Computed values

When a Ge dangling bond (backed by three O) with added Br near the interface of GeO2 on Ge(001) (3.6 Å into the amorphous GeO2 from interface 2) is calculated with r2SCAN (remark: one site in one model; shallow levels aren't counted; a lower structure may be missing), the charge state of lowest formation energy over the whole Ge band gap is 0.00 e.